Calculated properties

transition-state theory with Eckart tunneling on ωB97M-V//ωB97X-D3(BJ) gives the protonolysis reaction PtCl2(CO)2(g) + H2O2(g) → Pt(OOH)Cl(CO)2(g) + HCl(g) (remark: this method missed its lab check on rates) a log10(k_∞/cm³ molecule⁻¹ s⁻¹) at 100 °C of -24.3, a log10(k_∞/cm³ molecule⁻¹ s⁻¹) at 200 °C of -22.3, a log10(k_∞/cm³ molecule⁻¹ s⁻¹) at 300 °C of -21.0 and a log10(k_∞/cm³ molecule⁻¹ s⁻¹) at 400 °C of -20.0.

rev-vdW-DF2 predicts that the band of the twist of SiH2 bonded to two O (mixed with the bend of OH bonded to two Zn; one mode per cell) at the reacting site after the step O-H* + O-SiH3* → (O)2SiH2* + H2 (earlier: SiH3(NiPr2) binds at O-H and loses NiPr2 as HNiPr2) on amorphous InGaZnO4 slab bearing 6.9 OH per square nanometer of surface (supercell cross-section 1.2 nm²) (remark: such values missed their lab check in r2SCAN+rVV10; one small patch, and a learned potential made the glass; the product may have lower forms) has a vibrational frequency in the harmonic approximation of 713 1/cm.

r²SCAN predicts that C at a vacancy trap on the N sublattice of orthorhombic molybdenum mononitride (space group Pnma, No. 62) (C in 6-fold Mo coordination) has a shortest carbon-molybdenum distance of 2.13 Å and a distance from C to the nearest ideal N lattice site (vacant) of 0.03 Å.

LAK on r2SCAN geometries predicts that an H atom (of a hydroxyl; nearest O at 0.969 and 2.29 Å; its O has Zn at 1.94 Å (which has 4 O), In at 2.29 Å (5 O), In at 2.33 Å (6 O)) at interstitial H (charge +1; as a hydroxyl; nearest metals Zn at 2.3 Å, Zn at 2.5 Å, In at 2.6 Å, In at 2.8 Å and In at 2.8 Å) in amorphous oxide with a metal composition of In:Ga:Zn = 3:1:1 (remark: such values missed their lab check, which had only other elements; a learned potential made the glass; includes a lasting rearrangement of the glass) has an electric quadrupole coupling constant C_Q of the ²H nucleus of 0.288 MHz and an asymmetry parameter of the nuclear quadrupole interaction of 0.06.

ωB97M-V/SMD//B3LYP-D4 predicts that the first intermediate in the aqueous cleavage of the Si-O bond of Si(OSiH3)(OH)2-OH (a cluster model of SiO2) by H3PO4 with H3O⁺ (3 further explicit waters, etchant at 1 mol/L, its parts already together, associative path; at this point: adduct) has a Si-O Wiberg bond order (bond to the leaving group) of 0.71, an intrinsic atomic orbital (IAO) charge on the Si center of 1.89 e and a leaving O atom charge (IAO) of -0.87 e.

r²SCAN gives Si on La's site next to interstitial H in hexagonal La2O3 (space group P-3m1) (charge -2) (remark: such values missed their lab check) an initial-state O 1s core-level binding energy shift relative to the pristine crystal for an atom 0.6 Å from the defect center of 0.33 eV, an initial-state O 1s core-level binding energy shift relative to the pristine crystal for an atom 2.7 Å from the defect center of 0.52 eV, an initial-state O 1s core-level binding energy shift relative to the pristine crystal for an atom 2.8 Å from the defect center of -0.16 eV, an initial-state O 1s core-level binding energy shift relative to the pristine crystal for an atom 2.9 Å from the defect center of -0.05 eV, an initial-state O 1s core-level binding energy shift relative to the pristine crystal for an atom 3.2 Å from the defect center of -0.15 eV and an initial-state O 1s core-level binding energy shift relative to the pristine crystal for an atom 3.3 Å from the defect center of 0.31 eV.

PBEsol at r2SCAN's lattice predicts that the C_{O}-La_{Hf} complex in hafnium zirconate (space group Pc, No. 7) (C1-symmetry defect of charge -1 at a 4-fold coordinated oxygen site, polar orthorhombic structure with alternating (001) layers of hafnium and zirconium) has a bond length r(C–O) in the defect centre of 1.528 Å.

r²SCAN gives an O atom (bonded to 1 In and 2 Ga; 1.56 Å from the defect) at interstitial H (charge +1; as a hydroxyl; nearest metals Ga at 2.3 Å, Zn at 2.4 Å, Zn at 2.4 Å, Ga at 2.7 Å and Zn at 2.7 Å) in amorphous In-Ga-Zn oxide (In:Ga:Zn = 1:3:2) (remark: not checked against measurements; a learned potential made the glass; without the cell's charged background, about 0.2 eV higher per unit of positive charge; with the core hole its sign may differ) an O 1s binding energy shift in the initial-state approximation, relative to the O mean in the pristine film of 0.16 eV and an O 1s binding energy shift in the initial-state approximation, relative to the same atom without the defect of 0.49 eV.

r²SCAN gives the S_{As}-v_{As} complex in CuAu-type InGaAs2 (In and Ga in alternate (001) planes (the real alloy is mostly random), charge 0, atom: S with 2 Ga at 2.41 to 2.42 Å and 1 In at 2.58 Å, part of the defect) a QTAIM atomic charge of S in the ground state of -0.86 e.

DD-PBE0 on HSE06 geometries predicts that the S_{N}-v_{B} complex in cubic boron nitride (space group F-43m, No. 216) (charge +1, spin 1/2, about Cs symmetry, nucleus: S with 3 B at 1.88 to 1.89 Å, part of the defect, 2.37 Å from the atom with the most spin) (remark: may be spin-contaminated; the isotropic part lacks core polarization) has an isotropic ³³S hyperfine constant of 60.2 MHz and an anisotropic ³³S hyperfine parameter b (A∥ = a + 2b) of 10.2 MHz.

ωB97M-V//ωB97X-D3(BJ) predicts that the gas-phase dissociative electron attachment e⁻ + NiH(iPr-amd) → NiH⁻ + iPr-amd (iPr-amd: N,N'-diisopropylacetamidinato) (remark: not checked against measurements; a ground state's spin is unsure) has a 0 K thermochemical threshold energy of 2.61 eV.

RPBE//rev-vdW-DF2 gives CH2NH2(ads) → CH2(ads) + NH2(ads) on Mo5Si3(110) with Si termination (remark: not checked against measurements) a reaction energy with each species adsorbed separately of -1.03 eV.

HSE06-D3(BJ)//r2SCAN+rVV10 predicts that the reaction Te (adatom) + Si (top layer) → Te (top layer) + Si (adatom) (an adatom's exchange into the top layer) on clean Si(001)-2x1 with its in-plane lattice constant changed by +3.0% (periodic surface cell, 2.51 nm²) (remark: not checked against measurements; a bare dimer is flat rather than buckled in some state; its electronic state is in doubt; on this stretched face a flat dimer may be lower) has a forward activation energy, maximum minimum-to-transition-state rise of 1.88 eV.

optB86b-vdW on r2SCAN geometries predicts that vanadium on the Ti site in hexagonal titanium diboride (space group P6/mmm, No. 191) (chemical potentials bounded by the elemental phases or spontaneous vacancy formation, competing compounds not considered) (remark: not checked against measurements; may not be converged with the cell's size) has a defect formation energy of dissolved V, Ti-rich chemical potentials, bulk V reference of 1.05 eV and a defect formation energy of dissolved V, B-rich chemical potentials, bulk V reference of -2.24 eV.

r2SCAN + T-matrix gives Li on In's site in bixbyite In2O3 (space group Ia-3) (C2-symmetric In site, charge +1, 1 unpaired electron) (remark: not checked against measurements; the defect's scattering is probably a little low; a charged defect's resonance can depend on the cell's size; leaves out scattering by the defect's spin or reorientation; rough, as an atom is too loosely held to be harmonic) a f_res,min from the phonon scattering phase shifts, sharp or broad resonance of 3.8 THz.

PBEsol ΔSCF on r2SCAN+rVV10 geometries predicts that a C atom (bonded to 3 H and N; one of 8 alike) of intact adsorbed Zr(NMe2)4 on NH2/H-terminated Si(100)-(2×1) (one of each per dimer, all NH2 on the same side of the dimer row) (coverage 0.85 × 10¹⁴ cm⁻²) (remark: not checked against measurements) has a C 1s core-level binding-energy shift relative to C bonded to 3 H and N in gaseous Zr(NMe2)4, averaged over 8 such atoms of -1.18 eV.

HSE06 on r2SCAN+rVV10 geometries predicts that germanium-doped Hf0.75Zr0.25O2 in the polar Pca2_1 phase, Ge on 3.12% of cation sites (fully relaxed, one Hf23Zr8GeO64 SQS, uniform switching through the tetragonal P4_2/nmc structure) has a computed energy band gap (at the transition state) of 6.0 eV.

r²SCAN gives an O atom (bonded to 1 In and 3 Zn; 3.54 Å from the defect) at an O vacancy holding one H (charge -1; as H on metal; the missing O was bonded to 1 In and 3 Zn; nearest metals In at 1.5 Å, Zn at 1.8 Å, Zn at 1.9 Å, Zn at 2.2 Å and In at 3.3 Å) in amorphous In-Zn oxide (In:Zn = 1:3) (remark: not checked against measurements; a learned potential made the glass; it may ionize in a larger cell; metals trap two of the electrons, and in HSE06 such forms are almost never as stable as charge +1; without the cell's charged background, about 0.2 eV higher per unit of positive charge; with the core hole its sign may differ) an O 1s binding energy shift in the initial-state approximation, relative to the O mean in the pristine film of -0.16 eV and an O 1s binding energy shift in the initial-state approximation, relative to the same atom without the defect of -0.08 eV.

PBEsol on r2SCAN+rVV10 geometries gives a t-HfO2 (101) slab in vacuum (P42/nmc, 6 cation layers) (indexed on a 3.6 × 3.6 × 5.2 Å cell, with 2 H2O taken up on each face, doped with 2 La for Hf and 1 O vacancy per 45 Å² cell, dopants in the outermost cation layer at the face with the lower vacuum level before doping) (remark: not checked against measurements; includes the doped film's leaving its phase; includes a lasting rearrangement of the host; sensitive to the arrangement of H) a doping-induced change in the vacuum-level step (face with the higher undoped vacuum level minus face with the lower) of 2.25 eV.

G0W0@ωB97X-D3(BJ)//ωB97X-D3(BJ) gives gaseous ZrOF2 (name: difluorooxozirconium) (remark: not checked against measurements) a binding energy of occupied level 7, counted from the highest, with levels of like energy grouped of 26.3 eV, a binding energy of occupied level 8, counted from the highest, with levels of like energy grouped of 34.3 eV, a binding energy of occupied level 9, counted from the highest, with levels of like energy grouped of 35.5 eV, a binding energy of occupied level 10, counted from the highest, with levels of like energy grouped of 39.1 eV and a binding energy of occupied level 11, counted from the highest, with levels of like energy grouped of 39.8 eV.

r²SCAN gives Cd-doped AlSb (F-43m, 2.7×10²⁰ cm⁻³, 1.56% of Al sites substituted) (non-SOC calculation, ordered array of charge-neutral dopants, undoped r2SCAN+rVV10 cell parameters) (remark: not checked against measurements) a number of valence-band holes per acceptor of 1.

harmonic transition-state theory on r2SCAN+rVV10//rev-vdW-DF2 predicts that the reaction Rh(PF3)* → Rh* + PF3* on Al/Rh-terminated RhAl(110) precovered with 7.9 P per nm² (1.01 nm² cell) (remark: the same calculation in rev-vdW-DF2 missed its lab check on clean surfaces' barriers; the surface itself rearranges; the layer rearranges into a lower form than its reference; the layer has a lower arrangement that the search missed; counts from the reactant's rearranged layer; the top may be too high, as its layer is in a higher form than the reactant's; the search may have missed a lower arrangement of the layer; the barrier may be too low, as DFT didn't follow the whole path) has a 200 °C forward rate constant, log10(k/s⁻¹) of 2.2, a 300 °C forward rate constant, log10(k/s⁻¹) of 4.2 and a 400 °C forward rate constant, log10(k/s⁻¹) of 5.6.

r²SCAN gives In replacing Hf near the interface of an amorphous HfO2 layer on amorphous InGa3Zn2O8 (5.7 Å into amorphous HfO2 from interface 2, site bonded to 7 O, E_F at the VBM of amorphous InGa3Zn2O8, vs tetragonal In and hcp Hf) (remark: one site in one model; includes a wider rearrangement of the stack; not checked against measurements) a formation energy (q = -1) of 7.58 eV.

r²SCAN gives SiGe (F-43m) with 6.25% of the Si atoms replaced by Be (1.5×10²¹ cm⁻³) (non-SOC calculation, ordered alloy host at its undoped r2SCAN lattice constants, periodic neutral impurity array) (remark: not checked against measurements) an energy shift of the top of the valence band on doping, with the cores of the host atoms lined up of 0.289 eV, a valence-band-edge spectral weight after doping of 94 %, a VBM weight on Be of 4.2 %, a change in CBM energy due to doping, with the host atom cores as reference of 0.177 eV, a CBM spectral weight of 98 % and an atom-projected weight of Be at the conduction band edge E_C of 1.1 %.